DFT results

HSE06 (partly with r2SCAN force constants) + T-matrix and Boltzmann transport gives Mg incorporated on the C sublattice (Mg_C) in 4H-SiC (4H polytype, quasi-cubic (k) C site, neutral, Mg relaxed off the site, like an interstitial beside a vacancy, 1e20 defects/cm³, averaged over directions) (remark: the same calculation in r2SCAN missed its lab check; from a small supercell, whose images affect the defect strongly) a lattice thermal conductivity (T = 300 K, boundary mean free path Λb = 20 nm) of 20.6 W/(m·K), a lattice thermal conductivity (T = 300 K, boundary mean free path Λb = 100 nm) of 38.4 W/(m·K) and a lattice thermal conductivity (T = 300 K, boundary mean free path Λb = 1000 nm) of 69.5 W/(m·K).

PBEsol (partly with r2SCAN force constants) + T-matrix and Boltzmann transport predicts that Li incorporated on the Mg sublattice (Li_Mg) in MgO (charge -1, no free-carrier scattering) (remark: the same calculation in r2SCAN missed its lab check on dopants that give free carriers; the defect's scattering is probably a little low) has a lattice thermal conductivity at room temperature for a defect concentration of 1 × 10¹⁷ cm⁻³ of 54.2 W/(m·K), a phonon thermal conductivity at room temperature and a defect density of 1 × 10¹⁸ cm⁻³ of 54.2 W/(m·K), a lattice thermal conductivity κl (300 K, 1e19 defects/cm³) of 53.6 W/(m·K), a κL at room temperature with 1 × 10²⁰ defects/cm³ of 49.2 W/(m·K) and a κph (T = 300 K, n_def = 1 × 10²¹ cm⁻³) of 33.4 W/(m·K).

HSE06 (partly with r2SCAN force constants) + T-matrix and Boltzmann transport predicts that P incorporated on the N sublattice (P_N) in c-BN (neutral, 1e20 defects/cm³) (remark: the same calculation in r2SCAN missed its lab check) has a κ_lat at room temperature with the defects modeled as pure mass disorder of 598 W/(m·K) and a lattice thermal conductivity at room temperature with defect scattering from force-constant changes only of 731 W/(m·K).

r2SCAN + T-matrix and Boltzmann transport gives Ta on In's site in ZnInGaO4 in R3m (ordered model, charge +2, no free-carrier scattering, 1e20 defects/cm³, averaged over directions) (remark: this method missed its lab check on dopants that give free carriers; the real, disordered material conducts heat much less well) a κ_lat at room temperature with the defects modeled as pure mass disorder of 23.0 W/(m·K).